Q: What does r²SCAN give for Co1 Mn1 Ni1 Pt1 (Pmmm, No. 47) (+1.5% isotropic strain within the (001) plane)?
A: The cell parameter a is 3.595 Å, the cell parameter along the b axis is 3.798 Å, the cell parameter along the c axis is 3.822 Å, the ρ_calc is 11.70 g/cc, the average nearest-neighbour interatomic distance is 2.615 Å and the shortest Co–neighbor distance in the first coordination shell is 2.615 Å.

Task: estimate the r²SCAN result for ordered Cd0.5Hg0.5Se (Pmn2_1, No. 31).
Answer: cell parameter a 4.360 Å, cell parameter along the b axis 8.705 Å, cell parameter along the c axis 6.153 Å, ρ_calc 6.697 g/cc and average nearest-neighbour interatomic distance 2.661 Å

Task: estimate the r²SCAN result for Al1 Ga3 N3 Sb1 (Cm, No. 8) (+2.4% isotropic strain within the (001) plane).
Answer: cell parameter a 7.233 Å, cell parameter along the b axis 7.156 Å, cell parameter along the c axis 5.785 Å, ρ_calc 5.625 g/cc, average nearest-neighbour interatomic distance 2.037 Å and shortest Sb–neighbor distance in the first coordination shell 2.476 Å

Task: estimate the r²SCAN result for In1 N4 Sc1 Y2 (P4mm, No. 99) (-2% isotropic strain within the (001) plane).
Answer: cell parameter a 3.311 Å, cell parameter along the c axis 9.607 Å, ρ_calc 6.207 g/cc, average nearest-neighbour interatomic distance 2.292 Å, shortest Sc–neighbor distance in the first coordination shell 2.245 Å and maximum distance from Sc to its first-shell neighbors 2.341 Å